Relaxed structures from a DFT study of Ni on Ga's site at the perfect screw dislocation in GaAs (F-43m)

They can include metastable forms and reference structures, such as a clean host or a free molecule. Learned potentials proposed many of the starting structures, and made any amorphous part.

The defect in the dipole's cell (As288Ga287Ni, charge -2, net moment 1 μB), relaxed in r2SCAN:
576
Lattice="21.2493 -19.6576 2.0034 20.655 19.6576 -2.0062 0 0 16.0337" pbc="T T T"
Ga 30.107 10.231 -0.966
As 27.776 9.467 -0.75
Ga 13.841 6.898 -0.677
As 13.844 9.347 -0.745
As 25.468 6.18 -0.56
Ga 16.157 10.182 -0.595
Ga 23.126 10.26 -0.564
As 16.154 12.633 -0.557
Ga 25.429 13.559 -0.589
As 18.514 6.122 -0.503
Ga 20.825 6.963 -0.485
As 20.813 9.419 -0.526
As 23.115 12.718 -0.502
Ga 18.459 13.475 -0.47
Ga 18.545 3.67 -0.36
As 18.438 15.927 -0.32
Ga 20.732 16.782 -0.292
Ga 40.714 0.394 0.035
As 20.657 19.232 -0.023
Ga 5.785 0.489 0.113
Ga 29.996 0.53 0.339
Ga 14.122 -2.953 0.38
As 5.686 2.929 0.384
Ga 35.964 3.593 0.446
Ga 28.007 -2.841 0.502
As 33.663 2.717 0.622
Ga 8.001 3.708 0.616
As 11.852 -3.88 0.693
As 8.01 6.173 0.727
As 30.408 -6.936 0.822
Ga 11.81 -6.296 0.774
Ga 31.287 6.945 0.915
As 10.338 9.418 0.973
As 31.291 9.408 0.988
As 9.459 -6.968 1.123
Ga 10.33 6.961 1.056
Ga 32.723 -6.11 1.178
As 28.942 6.244 1.22
Ga 12.669 10.199 1.21
As 12.727 2.789 1.328
Ga 28.961 3.815 1.296
Ga 26.617 10.279 1.297
As 32.593 -3.679 1.422
As 15.019 6.094 1.374
As 17.326 9.379 1.428
As 24.298 9.453 1.424
As 26.616 12.743 1.367
Ga 14.973 13.459 1.432
Ga 7.038 -2.764 1.531
Ga 15.033 3.637 1.52
As 21.995 6.153 1.527
Ga 17.335 6.925 1.477
Ga 24.308 6.995 1.452
Ga 19.637 10.218 1.479
As 19.625 12.672 1.53
Ga 21.932 13.515 1.526
As 4.739 -3.637 1.589
Ga 34.937 -2.972 1.609
As 26.666 2.9 1.577
As 10.711 -0.564 1.659
As 19.715 2.849 1.681
Ga 22.021 3.695 1.667
As 21.898 15.968 1.685
As 34.861 -0.518 1.943
Ga 12.945 0.374 1.916
Ga 26.626 0.426 1.897
As 17.504 -0.453 2.021
As 24.348 -0.401 1.978
Ga 37.175 0.348 2.022
Ga 2.276 0.441 2.008
Ga 19.801 0.4 1.968
As 6.955 -0.328 2.097
As 19.999 -16.811 2.301
Ga 22.3 -15.953 2.311
As 22.195 -3.692 2.278
Ga 17.571 -2.905 2.27
Ga 24.505 -2.845 2.312
As 22.281 -13.498 2.445
As 19.92 -6.99 2.437
Ga 22.232 -6.144 2.436
As 15.268 -3.752 2.401
As 37.152 2.797 2.402
Ga 4.531 3.741 2.405
Ga 17.617 -12.751 2.497
Ga 24.592 -12.653 2.514
As 17.616 -10.29 2.544
As 24.596 -10.196 2.539
Ga 19.929 -9.447 2.489
Ga 15.278 -6.206 2.538
As 29.353 -3.536 2.528
As 15.304 -13.593 2.599
As 26.924 -6.884 2.583
Ga 10.61 -2.91 2.612
Ga 26.91 -9.335 2.667
Ga 29.248 -5.991 2.736
As 9.175 3.02 2.717
Ga 12.964 -9.48 2.764
As 12.968 -7.028 2.775
Ga 32.474 3.622 2.766
As 32.476 6.094 2.847
Ga 30.105 0.57 2.93
Ga 30.112 10.245 3.044
Ga 9.074 0.615 3.066
As 11.524 6.119 3.13
As 33.916 -7.019 3.194
Ga 8.288 -6.098 3.191
Ga 11.524 3.653 3.225
As 30.13 2.992 3.253
Ga 13.843 6.929 3.335
Ga 27.787 7.002 3.28
As 13.833 9.385 3.266
As 27.784 9.462 3.273
As 8.314 -3.626 3.364
Ni 31.535 -2.961 3.37
As 25.471 6.184 3.45
Ga 16.153 10.197 3.414
Ga 23.123 10.252 3.445
Ga 25.426 13.55 3.412
As 18.507 6.111 3.504
Ga 20.82 6.956 3.521
As 20.81 9.412 3.481
As 16.144 12.649 3.451
As 23.114 12.709 3.503
Ga 18.451 13.485 3.542
As 36.214 -3.751 3.579
As 16.22 2.811 3.583
Ga 18.534 3.656 3.649
Ga 25.5 3.725 3.566
Ga 38.505 -2.913 3.7
Ga 3.54 -2.831 3.652
As 23.192 2.884 3.689
As 18.423 15.94 3.692
Ga 20.72 16.79 3.723
As 27.929 -0.323 3.87
As 38.443 -0.459 3.958
As 3.384 -0.391 3.994
As 20.966 -0.425 3.995
Ga 16.266 0.372 3.964
Ga 23.25 0.432 3.965
Ga 40.73 0.397 4.008
As 20.631 19.24 4
As 13.936 -0.48 4.067
Ga 33.791 0.289 4.089
Ga 5.65 0.446 4.077
As 23.478 -16.767 4.29
Ga 18.805 -16.01 4.337
As 18.737 -3.728 4.288
Ga 21.041 -2.875 4.255
As 31.625 -0.793 4.256
Ga 18.761 -6.182 4.436
As 25.712 -3.63 4.369
Ga 14.077 -2.925 4.387
Ga 28.045 -2.772 4.371
As 5.708 2.915 4.393
As 18.793 -13.549 4.479
As 25.764 -13.463 4.523
Ga 21.105 -12.7 4.458
As 21.103 -10.242 4.495
Ga 23.419 -9.394 4.526
As 16.451 -7.023 4.527
As 23.415 -6.938 4.463
Ga 25.734 -6.084 4.54
Ga 35.952 3.606 4.471
Ga 16.454 -9.479 4.566
Ga 14.14 -12.769 4.651
Ga 28.078 -12.63 4.69
As 14.144 -10.314 4.717
As 28.086 -10.179 4.691
As 11.743 -3.661 4.679
As 33.655 2.742 4.667
Ga 7.996 3.846 4.674
As 7.989 6.268 4.748
As 30.431 -6.913 4.807
Ga 11.758 -6.147 4.775
Ga 30.411 -9.364 4.914
Ga 31.284 6.93 4.916
As 10.341 9.437 4.975
As 31.287 9.396 4.99
As 9.45 -6.946 5.139
Ga 10.334 6.981 5.059
Ga 32.783 -6.192 5.184
As 32.823 -3.786 5.171
As 28.964 6.152 5.242
Ga 12.668 10.211 5.247
Ga 26.606 10.287 5.301
As 12.721 2.739 5.365
Ga 28.972 3.678 5.358
As 15.014 6.075 5.377
As 17.326 9.374 5.431
As 24.294 9.447 5.433
As 26.6 12.741 5.378
Ga 7.058 -2.806 5.504
Ga 15.03 3.612 5.534
As 21.99 6.154 5.534
Ga 17.331 6.917 5.484
Ga 24.303 6.988 5.461
Ga 19.639 10.217 5.484
As 19.632 12.674 5.533
Ga 14.982 13.452 5.46
Ga 21.941 13.519 5.531
As 4.745 -3.653 5.587
Ga 35.065 -2.979 5.625
As 26.648 2.918 5.59
Ga 9.038 0.564 5.672
As 19.714 2.848 5.685
Ga 22.021 3.698 5.669
As 21.911 15.976 5.686
Ga 19.785 0.398 5.943
Ga 26.765 0.471 5.853
As 17.5 -0.462 5.967
As 35.12 -0.519 5.955
As 6.831 -0.384 6.026
As 24.45 -0.381 5.984
Ga 37.349 0.365 6.028
Ga 12.85 0.334 6.13
Ga 2.269 0.441 6.053
As 20 -16.81 6.302
Ga 22.3 -15.959 6.312
As 22.216 -3.681 6.293
Ga 17.562 -2.91 6.264
Ga 24.529 -2.828 6.319
As 22.285 -13.502 6.45
Ga 22.244 -6.136 6.446
As 15.261 -3.761 6.382
As 37.186 2.806 6.4
Ga 4.527 3.737 6.387
Ga 17.618 -12.743 6.508
Ga 24.596 -12.654 6.521
As 24.594 -10.2 6.545
Ga 19.934 -9.439 6.5
As 19.929 -6.982 6.45
Ga 15.275 -6.215 6.533
As 29.257 -3.623 6.545
As 15.307 -13.583 6.62
As 17.62 -10.282 6.557
As 26.914 -6.911 6.586
As 9.169 2.878 6.648
Ga 12.959 -9.485 6.737
Ga 26.914 -9.365 6.666
As 12.958 -7.028 6.722
Ga 29.242 -6.073 6.743
Ga 10.607 -3.011 6.825
Ga 32.429 3.622 6.794
As 31.645 -0.543 6.911
As 32.457 6.095 6.862
Ga 30.107 10.231 7.049
Ga 31.621 -2.976 7.105
As 10.694 -0.585 7.081
As 11.508 6.113 7.13
Ga 8.267 -6.106 7.212
Ga 11.479 3.652 7.198
As 33.914 -6.999 7.255
Ga 13.842 6.898 7.337
Ga 27.778 7.013 7.253
As 13.845 9.348 7.265
As 27.777 9.463 7.265
As 8.27 -3.648 7.404
As 30.121 2.854 7.352
Ga 16.159 10.179 7.423
Ga 25.43 13.559 7.427
As 18.515 6.121 7.512
As 25.469 6.178 7.457
Ga 20.826 6.962 7.531
As 20.814 9.418 7.49
Ga 23.127 10.26 7.452
As 16.159 12.63 7.461
As 23.116 12.718 7.514
Ga 18.464 13.475 7.55
As 36.235 -3.759 7.63
As 16.244 2.816 7.598
Ga 25.493 3.719 7.602
Ga 38.519 -2.91 7.735
Ga 3.557 -2.823 7.653
As 23.182 2.885 7.694
Ga 18.545 3.669 7.655
As 18.448 15.928 7.705
Ga 20.74 16.783 7.731
Ga 33.774 0.3 7.884
Ga 23.238 0.431 7.936
As 38.444 -0.461 8.026
As 3.483 -0.379 8.006
As 20.937 -0.421 7.986
As 27.795 -0.388 7.968
Ga 16.429 0.38 7.967
Ga 40.721 0.4 8.049
As 20.659 19.233 7.992
As 14.186 -0.503 8.054
Ga 5.785 0.488 8.129
As 23.47 -16.765 8.301
Ga 18.824 -15.993 8.344
As 18.724 -3.721 8.293
Ga 21.03 -2.871 8.257
Ga 18.752 -6.177 8.442
As 25.712 -3.652 8.386
Ga 14.12 -2.953 8.395
Ga 30.016 0.524 8.362
As 5.686 2.928 8.4
As 18.805 -13.539 8.485
As 25.765 -13.465 8.534
Ga 21.114 -12.695 8.462
As 21.109 -10.24 8.502
Ga 23.423 -9.397 8.535
As 16.439 -7.016 8.536
As 23.417 -6.944 8.473
Ga 28.041 -2.815 8.451
Ga 35.967 3.601 8.46
Ga 16.443 -9.475 8.575
Ga 25.737 -6.103 8.552
As 33.668 2.726 8.64
Ga 8.001 3.706 8.632
Ga 14.124 -12.756 8.661
Ga 28.072 -12.617 8.735
As 14.122 -10.288 8.725
As 28.081 -10.169 8.719
As 11.851 -3.88 8.709
As 8.009 6.17 8.743
As 30.412 -6.927 8.832
Ga 11.809 -6.297 8.79
Ga 30.416 -9.386 8.933
Ga 31.287 6.948 8.929
As 10.337 9.411 8.989
As 31.29 9.41 9.005
As 9.459 -6.969 9.139
Ga 10.331 6.953 9.072
Ga 32.723 -6.123 9.207
As 28.941 6.25 9.241
Ga 12.67 10.182 9.222
As 32.703 -3.645 9.299
As 12.727 2.788 9.343
Ga 28.958 3.824 9.318
Ga 26.618 10.279 9.312
As 15.02 6.089 9.387
As 17.329 9.374 9.444
As 24.299 9.453 9.44
As 26.617 12.742 9.383
Ga 7.038 -2.764 9.547
Ga 15.033 3.634 9.534
As 21.995 6.153 9.543
Ga 17.336 6.921 9.493
Ga 24.308 6.995 9.468
Ga 19.64 10.216 9.495
As 19.629 12.67 9.548
Ga 14.983 13.448 9.451
Ga 21.936 13.514 9.543
As 4.738 -3.638 9.605
Ga 35.031 -2.932 9.616
As 26.666 2.901 9.599
As 10.71 -0.565 9.676
As 19.714 2.849 9.696
Ga 22.02 3.695 9.682
As 21.901 15.967 9.706
As 34.891 -0.484 9.945
Ga 12.944 0.374 9.931
Ga 26.616 0.426 9.918
As 17.503 -0.453 10.036
As 24.342 -0.399 9.997
Ga 2.278 0.441 10.025
Ga 19.799 0.401 9.982
Ga 37.209 0.366 10.036
As 6.954 -0.329 10.113
As 20.003 -16.806 10.314
Ga 22.303 -15.951 10.326
As 22.201 -3.691 10.294
Ga 17.569 -2.905 10.284
Ga 24.511 -2.841 10.327
As 15.267 -3.752 10.416
As 37.165 2.811 10.415
Ga 4.53 3.736 10.422
As 22.282 -13.496 10.46
Ga 17.619 -12.746 10.512
Ga 24.594 -12.655 10.53
Ga 19.932 -9.444 10.505
As 19.923 -6.988 10.453
Ga 22.236 -6.143 10.451
As 15.306 -13.587 10.615
As 17.618 -10.286 10.56
As 24.595 -10.198 10.556
As 26.916 -6.896 10.608
Ga 15.278 -6.206 10.554
As 29.273 -3.618 10.613
Ga 10.61 -2.911 10.629
Ga 26.911 -9.349 10.685
As 9.173 3.018 10.734
Ga 12.964 -9.479 10.78
As 12.967 -7.027 10.791
Ga 29.253 -6.084 10.783
Ga 32.478 3.628 10.768
Ga 30.023 0.599 10.942
As 32.474 6.098 10.863
Ga 9.073 0.613 11.083
As 11.523 6.113 11.147
Ga 30.112 10.247 11.061
As 33.922 -7.029 11.209
Ga 8.289 -6.099 11.207
Ga 11.523 3.648 11.241
As 30.128 3.01 11.284
Ga 13.845 6.919 11.348
Ga 27.783 7.009 11.297
As 13.835 9.374 11.279
As 27.783 9.467 11.29
As 8.314 -3.626 11.38
Ga 31.579 -2.913 11.375
Ga 16.154 10.189 11.43
Ga 25.427 13.55 11.428
As 18.507 6.11 11.521
As 25.469 6.185 11.467
Ga 20.82 6.954 11.538
As 20.811 9.41 11.498
Ga 23.124 10.252 11.461
As 16.148 12.641 11.468
As 23.116 12.708 11.52
As 36.221 -3.758 11.602
As 16.219 2.81 11.6
Ga 25.495 3.726 11.586
Ga 18.455 13.482 11.558
Ga 38.517 -2.911 11.725
Ga 3.542 -2.832 11.671
As 23.187 2.885 11.706
Ga 18.533 3.654 11.666
As 18.421 15.936 11.717
Ga 20.719 16.788 11.743
As 27.904 -0.339 11.907
As 38.452 -0.458 11.977
As 3.383 -0.392 12.012
As 20.959 -0.425 12.01
Ga 16.266 0.372 11.98
Ga 23.241 0.434 11.984
Ga 40.74 0.398 12.027
As 20.631 19.238 12.021
As 13.936 -0.48 12.083
Ga 33.889 0.35 12.094
Ga 5.649 0.444 12.095
As 23.477 -16.768 12.306
As 18.733 -3.728 12.302
Ga 21.035 -2.876 12.268
Ga 18.818 -16.003 12.352
As 25.696 -3.636 12.395
Ga 14.077 -2.925 12.403
As 31.654 -0.577 12.357
As 5.706 2.912 12.411
As 18.798 -13.544 12.495
As 25.76 -13.469 12.541
Ga 21.109 -12.697 12.474
As 21.104 -10.24 12.512
Ga 23.419 -9.396 12.544
As 16.45 -7.023 12.543
As 23.412 -6.94 12.481
Ga 18.76 -6.182 12.451
Ga 28.013 -2.78 12.471
Ga 35.975 3.622 12.485
Ga 16.454 -9.478 12.582
Ga 25.731 -6.093 12.569
Ga 14.14 -12.767 12.666
Ga 28.074 -12.644 12.709
As 14.143 -10.312 12.733
As 28.077 -10.194 12.713
As 11.743 -3.661 12.695
As 33.674 2.774 12.675
Ga 7.995 3.841 12.693
Ga 11.758 -6.147 12.792
As 7.986 6.261 12.768
Ga 30.406 -9.409 12.943
As 30.414 -6.96 12.855
Ga 31.282 6.933 12.933
As 10.338 9.419 13.004
As 31.287 9.398 13.008
Ga 10.333 6.967 13.08
As 9.45 -6.945 13.156
Ga 32.771 -6.294 13.211
As 32.792 -3.883 13.31
As 28.958 6.164 13.261
Ga 12.669 10.185 13.263
Ga 26.605 10.289 13.32
As 12.72 2.738 13.383
Ga 28.961 3.695 13.378
As 15.014 6.074 13.395
As 17.326 9.373 13.448
As 26.6 12.743 13.396
Ga 7.06 -2.806 13.521
Ga 17.331 6.916 13.501
Ga 24.301 6.99 13.479
As 24.294 9.448 13.45
Ga 19.639 10.215 13.501
Ga 14.976 13.445 13.469
Ga 21.941 13.518 13.548
As 4.748 -3.654 13.605
Ga 35.064 -2.973 13.626
As 26.643 2.917 13.607
Ga 15.03 3.611 13.552
As 21.989 6.154 13.552
As 19.632 12.672 13.55
Ga 9.038 0.562 13.69
As 19.713 2.848 13.702
Ga 22.019 3.699 13.688
As 21.912 15.974 13.703
Ga 26.749 0.472 13.894
As 17.498 -0.461 13.985
As 35.127 -0.52 13.974
As 6.831 -0.385 14.044
As 24.435 -0.382 14
Ga 19.782 0.398 13.961
Ga 37.365 0.362 14.049
Ga 12.851 0.334 14.147
Ga 2.269 0.439 14.072
As 20.003 -16.811 14.319
Ga 22.303 -15.96 14.33
As 22.2 -3.683 14.305
Ga 17.561 -2.91 14.28
Ga 24.506 -2.829 14.343
As 15.26 -3.76 14.398
As 37.187 2.802 14.418
Ga 4.525 3.734 14.405
As 22.284 -13.504 14.467
Ga 17.623 -12.739 14.525
Ga 24.594 -12.658 14.539
Ga 19.933 -9.439 14.517
As 19.924 -6.983 14.466
Ga 15.275 -6.215 14.549
Ga 22.237 -6.138 14.464
As 15.312 -13.573 14.636
As 17.62 -10.28 14.574
As 24.588 -10.206 14.564
As 26.901 -6.922 14.611
As 29.223 -3.64 14.605
Ga 26.908 -9.375 14.689
As 12.958 -7.028 14.739
As 9.169 2.876 14.667
Ga 12.959 -9.485 14.754
Ga 29.227 -6.094 14.788
Ga 10.609 -3.011 14.843
Ga 32.427 3.624 14.817
As 32.457 6.096 14.877
As 31.643 -0.626 14.956
As 10.695 -0.586 15.098
Ga 8.268 -6.106 15.229
Ga 11.479 3.65 15.217
As 11.508 6.11 15.152
As 33.916 -7.034 15.277
Ga 31.585 -3.065 15.253
Ga 27.775 7.018 15.274
As 8.271 -3.648 15.421
As 30.119 2.847 15.351
As 36.191 -3.768 15.65
As 16.243 2.817 15.617
Ga 25.49 3.721 15.62
Ga 38.488 -2.918 15.749
Ga 3.558 -2.824 15.67
As 23.18 2.884 15.712
Ga 33.786 0.291 15.912
As 3.483 -0.38 16.025
As 20.934 -0.421 16.005
As 27.785 -0.41 15.977
Ga 16.429 0.381 15.985
Ga 23.234 0.43 15.959
As 14.186 -0.502 16.072
As 38.436 -0.469 16.052
As 23.469 -16.767 16.32
As 18.72 -3.722 16.31
Ga 21.025 -2.872 16.275
Ga 18.826 -15.997 16.362
As 25.681 -3.655 16.391
As 18.803 -13.542 16.502
Ga 21.112 -12.699 16.48
As 21.104 -10.244 16.52
As 23.406 -6.949 16.49
Ga 18.75 -6.178 16.46
As 25.761 -13.469 16.553
Ga 16.443 -9.475 16.593
Ga 23.417 -9.4 16.554
As 16.437 -7.017 16.554
Ga 25.721 -6.103 16.576
Ga 14.125 -12.756 16.679
As 14.122 -10.289 16.742
As 28.075 -10.176 16.738
Ga 28.068 -12.62 16.753
Ga 30.407 -9.387 16.954
